First-principles data

LiAgGa2S4 (space group I-42m), +2.4% biaxial strain in the (001) plane, other dimensions held; HSE06@PBE; calculated band gap: 2.3 eV
Li₂SbNbO₆ (space group R3̄), under uniaxial strain of +1% in the [112̄0] direction; r2SCAN (remark: doubtful); hole mass (harmonic mean over directions): 2.139 m_e
InGa6YN8 (space group P-42m); PBE; electron effective mass: 0.14 electron masses
Pb₂ZrSnO₆ (space group P4/mmm); PBEsol; electron effective mass: 0.28 electron masses
AuO2 (space group I41/amd); PBEsol; density of states within about 0.2 eV of the Fermi level: 0.408 states/eV per atom
ZrTiO4 (space group I-4m2), +0.5% uniaxial strain along [110]; PBEsol; lattice constant a: 3.892 Å; lattice constant c: 10.13 Å; density: 4.396 g/cm³; mean distance to the nearest neighbour: 1.980 Å; shortest distance from O to its first shell of neighbours: 1.964 Å; longest distance from O to its first shell of neighbours: 2.169 Å; vs lab value: unstrained ZrTiO4 (orthorhombic, Pbcn): density = 5.15 g/cm³ (theoretical density from unit cell)
In3GaTe2Se2 (space group Cm), -1% uniaxial strain along [100]; PBE+D3(BJ); volume: 31 Å³ per atom
VTi₂NiSi₄ (space group Pm); PET-OMat-S (machine-learned potential); bulk modulus: 147 GPa
ScBN2 (space group R3m); PBEsol; volume: 10 Å³ per atom
Zn2PbO4 (space group Fd-3m); PBE; density: 7.552 g/cm³; mean distance to the nearest neighbour: 2.116 Å; lattice constant a: 8.909 Å; mean distance from the Pb site to its 4 nearest neighbours: 2.112 Å
Ba₃Zr₂TiO₉ (space group P4/mmm); PBEsol; volume: 14 Å³ per atom
MgMnTe₂ (space group P3̄m1); PBE (remark: not the ground state); density: 5.386 g/cm³; mean distance to the nearest neighbour: 2.941 Å; lattice constant a: 4.196 Å; lattice constant c: 6.762 Å; mean distance from the Te site to its 6 nearest neighbours: 2.954 Å